Simulation summary

According to ωB97M-V/SMD//B3LYP-D4 with 12 explicit outer waters, the aqueous species Cu(C4H5O6)(H2O)5⁺ (octahedral, doublet, ligand bound by 1 carboxyl O, protonated at alcohol O ×2 and carboxyl O; ligand, in any protonation state: L-tartrate) has a total intrinsic atomic orbital charge on the outer waters of 0.38 e.
At the ωB97M-V/SMD//B3LYP-D4 with 12 explicit outer waters level, aqueous [TeCl3(OH)(H2O)] (square pyramidal, singlet) shows a total intrinsic atomic orbital charge on the outer waters of 0.23 e.
At the ωB97M-V/SMD//B3LYP-D4 with 12 explicit outer waters level, the neutral complex [Ti(C2H4NO2)(OH)3(H2O)] in water (octahedral, singlet, ligand bound by 1 amine N and 1 carboxyl O; ligand, in any protonation state: glycinate) shows a total intrinsic atomic orbital charge on the outer waters of 0.06 e.
At the ωB97M-V/SMD//B3LYP-D4 with 12 explicit outer waters level, [TaF7]²⁻(aq) (capped trigonal prismatic, singlet) shows a total intrinsic atomic orbital charge on the outer waters of -0.35 e.
At the ωB97M-V/SMD//B3LYP-D4 with 12 explicit outer waters level, the neutral complex [In(C6H4O2)(OH)(H2O)3] in water (octahedral, singlet, ligand bound by 2 phenolic O; ligand, in any protonation state: catecholate) shows a total intrinsic atomic orbital charge on the outer waters of 0.07 e.
According to ωB97M-V/SMD//B3LYP-D4 with 12 explicit outer waters, the neutral complex [Cu(H3SiO4)2(H2O)3] in water (square pyramidal, doublet, ligand bound by 2 O, protonated at O ×6; ligand, in any protonation state: silicate) has a total intrinsic atomic orbital charge on the outer waters of 0.20 e.
According to ωB97M-V/SMD//B3LYP-D4 with 12 explicit outer waters, [VO3Cl]²⁻(aq) (singlet with a tetrahedral ligand arrangement) has a total intrinsic atomic orbital charge on the outer waters of -0.46 e.
At the ωB97M-V/SMD//B3LYP-D4 with 12 explicit outer waters level, [Ni(C6H5O7)(OH)(H2O)2]²⁻(aq) (octahedral, triplet, ligand bound by 1 alcohol OH and 2 carboxyl O, protonated at coordinated alcohol O; ligand, in any protonation state: citrate) shows a total intrinsic atomic orbital charge on the outer waters of -0.64 e.
At the ωB97M-V/SMD//B3LYP-D4 with 12 explicit outer waters level, [Fe(C3H4N2)(OH)(H2O)4]²⁺ in aqueous solution (octahedral, sextet, ligand bound by 1 ring N, protonated at ring N; ligand, in any protonation state: imidazole) (remark: a structure keeps a stray imaginary mode) shows a total intrinsic atomic orbital charge on the outer waters of 0.59 e.
According to ωB97M-V/SMD//B3LYP-D4 with 12 explicit outer waters, [Pt(C3H4N2)(H2O)3]²⁺ in aqueous solution (square planar, singlet, ligand bound by 1 ring N, protonated at ring N; ligand, in any protonation state: imidazole) has a total intrinsic atomic orbital charge on the outer waters of 0.60 e.
At the ωB97M-V/SMD//B3LYP-D4 with 12 explicit outer waters level, the neutral complex [SbF(OH)2(H2O)] in water (singlet, see-saw structure) shows a total intrinsic atomic orbital charge on the outer waters of 0.00 e.
According to ωB97M-V/SMD//B3LYP-D4 with 12 explicit outer waters, [MoOF(OH)3]− in water (square pyramidal, doublet) has a total intrinsic atomic orbital charge on the outer waters of -0.24 e.
At the ωB97M-V/SMD//B3LYP-D4 with 12 explicit outer waters level, aqueous [Ni(C7H6N2)(H2O)5]²⁺ (octahedral, triplet, ligand bound by 1 ring N, protonated at ring N; ligand, in any protonation state: benzimidazole) shows a total intrinsic atomic orbital charge on the outer waters of 0.40 e.
According to ωB97M-V/SMD//B3LYP-D4 with 12 explicit outer waters, the neutral complex [Co(C4H2O4)(H2O)5] in water (octahedral, quartet, ligand bound by 1 carboxyl O; ligand, in any protonation state: maleate) has a total intrinsic atomic orbital charge on the outer waters of 0.04 e.
At the ωB97M-V/SMD//B3LYP-D4 with 12 explicit outer waters level, [PbF4(H2O)]²⁻(aq) (square pyramidal, singlet) shows a total intrinsic atomic orbital charge on the outer waters of -0.53 e.
According to ωB97M-V/SMD//B3LYP-D4 with 12 explicit outer waters, [TaF6]− in water (singlet with an octahedral ligand arrangement) has a total intrinsic atomic orbital charge on the outer waters of -0.15 e.
At the ωB97M-V/SMD//B3LYP-D4 with 12 explicit outer waters level, the neutral complex [Mn(HO2)(OH)(H2O)4] in water (octahedral, sextet, ligand bound by 1 O, protonated at O; ligand, in any protonation state: peroxide) shows a total intrinsic atomic orbital charge on the outer waters of -0.08 e.
At the ωB97M-V/SMD//B3LYP-D4 with 12 explicit outer waters level, aqueous [Cu(C3H6NO3)(H2O)2] (T-shaped, singlet, ligand bound by 1 amine N, protonated at alcohol O; ligand, in any protonation state: L-serinate) shows a total intrinsic atomic orbital charge on the outer waters of -0.19 e.
At the ωB97M-V/SMD//B3LYP-D4 with 12 explicit outer waters level, the neutral complex [ReO2F3(H2O)] in water (singlet with an octahedral ligand arrangement) shows a total intrinsic atomic orbital charge on the outer waters of 0.23 e.
At the ωB97M-V/SMD//B3LYP-D4 with 12 explicit outer waters level, [Ni(C2H4O7P2)(H2O)4]²⁻(aq) (octahedral, triplet, ligand bound by 2 phosphoryl O, protonated at alcohol O; ligand, in any protonation state: 1-hydroxyethane-1,1-diphosphonate) shows a total intrinsic atomic orbital charge on the outer waters of -0.53 e.
According to ωB97M-V/SMD//B3LYP-D4 with 12 explicit outer waters, [NbO(C2H4NO2)(OH)3]− in water (octahedral, singlet, ligand bound by 1 amine N and 1 carboxyl O; ligand, in any protonation state: glycinate) has a total intrinsic atomic orbital charge on the outer waters of -0.27 e.
According to ωB97M-V/SMD//B3LYP-D4 with 12 explicit outer waters, [RuF(OH)5]²⁻(aq) (octahedral, spin multiplicity 3) (remark: a species may have a lower form) has a total intrinsic atomic orbital charge on the outer waters of -0.70 e.
According to ωB97M-V/SMD//B3LYP-D4 with 12 explicit outer waters, the aqueous species Co(C6H4N3)(H2O)5⁺ (octahedral, quartet, ligand bound by 1 ring N; ligand, in any protonation state: benzotriazole) has a total intrinsic atomic orbital charge on the outer waters of 0.23 e.
According to ωB97M-V/SMD//B3LYP-D4 with 12 explicit outer waters, aqueous [SnF6]²⁻ (octahedral, singlet) has a total intrinsic atomic orbital charge on the outer waters of -0.39 e.